compound	symmetry	theory	compression modulus [GPa]
CaZrP2O8	C2/m	r2SCAN	71